Simulation summary

B3LYP-D4/C-PCM with no outer waters gives aqueous [ZrCl2(OH)2(H2O)2] (distorted octahedral, singlet) a maximum harmonic vibrational wavenumber of 3865 cm⁻¹.
B3LYP-D4/C-PCM with no outer waters gives aqueous [Cu(C4H5NO4)(H2O)]⁻ (T-shaped, singlet, ligand bound by 1 amine N and 1 carboxyl O; ligand, in any protonation state: L-aspartate) a maximum harmonic vibrational wavenumber of 3822 cm⁻¹.
B3LYP-D4/C-PCM with no outer waters gives aqueous [Y(C2H4NO2)(H2O)6]²⁺ (dodecahedral, singlet, ligand bound by 1 amine N and 1 carboxyl O; ligand, in any protonation state: glycinate) a maximum harmonic vibrational wavenumber of 3839 cm⁻¹.
B3LYP-D4/C-PCM with no outer waters predicts that aqueous [Zr(OH)2(H2O)6]²⁺ (dodecahedral, singlet) has a maximum harmonic vibrational wavenumber of 3824 cm⁻¹.
B3LYP-D4/C-PCM with no outer waters predicts that SbCl4(H2O)⁻ (aq) (distorted tetragonal pyramidal, singlet) has a maximum harmonic vibrational wavenumber of 3829 cm⁻¹.
B3LYP-D4/C-PCM with no outer waters predicts that Cr(OH)4(H2O)2⁻ (aq) (octahedral coordination, spin quartet) has a maximum harmonic vibrational wavenumber of 3825 cm⁻¹.
B3LYP-D4/C-PCM with no outer waters gives aqueous [Ru(C6H5O2)(H2O)4]²⁺ (octahedral, doublet, ligand bound by 1 phenolic O and 1 phenolic OH, protonated at coordinated phenolic O; ligand, in any protonation state: catecholate) a maximum harmonic vibrational wavenumber of 3797 cm⁻¹.
B3LYP-D4/C-PCM with no outer waters predicts that aqueous [Sn(HO2)2(OH)4]²⁻ (octahedral, singlet, ligand bound by 2 O, protonated at O ×2; ligand, in any protonation state: peroxide) has a maximum harmonic vibrational wavenumber of 3799 cm⁻¹.
B3LYP-D4/C-PCM with no outer waters gives aqueous [Hf(H3SiO4)(OH)(H2O)5]²⁺ (distorted pentagonal bipyramidal, singlet, ligand bound by 1 O, protonated at O ×3; ligand, in any protonation state: silicate) a maximum harmonic vibrational wavenumber of 3826 cm⁻¹.
B3LYP-D4/C-PCM with no outer waters predicts that aqueous-phase C3H6NO2⁻ (singlet; ligand, in any protonation state: β-alaninate) has a maximum harmonic vibrational wavenumber of 3560 cm⁻¹.
B3LYP-D4/C-PCM with no outer waters predicts that [Mn(NH3)3(H2O)3]³⁺ dissolved in water (oct., mult. = 5) has a maximum harmonic vibrational wavenumber of 3817 cm⁻¹.
B3LYP-D4/C-PCM with no outer waters gives the aqueous [In(C9H6NO)(H2O)4]²⁺ ion (octahedral, singlet, ligand bound by 1 phenolic O and 1 ring N; ligand, in any protonation state: 8-hydroxyquinolinate) (remark: a structure keeps a stray imaginary mode) a maximum harmonic vibrational wavenumber of 3804 cm⁻¹.
B3LYP-D4/C-PCM with no outer waters predicts that the monocation [MnF2(H2O)4]⁺ in water solution (oct., mult. = 5) has a maximum harmonic vibrational wavenumber of 3812 cm⁻¹.
B3LYP-D4/C-PCM with no outer waters predicts that aqueous [Fe(NH3)3(OH)(H2O)2]²⁺ (octahedral, sextet) has a maximum harmonic vibrational wavenumber of 3818 cm⁻¹.
B3LYP-D4/C-PCM with no outer waters gives [Ca(C2H6O7P2)(H2O)5] in water (capped trigonal prismatic, singlet, ligand bound by 2 phosphoryl O, protonated at alcohol O and phosphoryl O ×2; ligand, in any protonation state: 1-hydroxyethane-1,1-diphosphonate) a maximum harmonic vibrational wavenumber of 3853 cm⁻¹.
B3LYP-D4/C-PCM with no outer waters predicts that the monocation [Ru(HCO3)(OH)(H2O)4]⁺ in water solution (octahedral, doublet, ligand bound by 1 O, protonated at O; ligand, in any protonation state: carbonate) has a maximum harmonic vibrational wavenumber of 3806 cm⁻¹.
B3LYP-D4/C-PCM with no outer waters predicts that the aqueous species NbO(O2)2(OH)²⁻ (roughly pentagonal pyramidal, singlet, ligand bound by 4 O; ligand, in any protonation state: peroxide) has a maximum harmonic vibrational wavenumber of 3803 cm⁻¹.